Computed values

According to the learned potential PET-OMat, at its own relaxed structure and not DFT's, cubic TbPd2Bi (Fm-3m, no. 225) has a volume in a learned potential, at its own relaxed structure of 21.12 Å³ per atom, a formation energy in a learned potential, at its own relaxed structures of -0.706 eV per atom and an energy above rivals in a learned potential, at its own relaxed structures of 90 meV per atom.

According to the learned potential PET-MAD, at its own relaxed structure and not DFT's, hexagonal ReBeB4 (P-6m2, no. 187) has a volume in a learned potential, at its own relaxed structure of 8.03 Å³ per atom, a formation energy in a learned potential, at its own relaxed structures of -0.160 eV per atom and an energy above rivals in a learned potential, at its own relaxed structures of 121 meV per atom.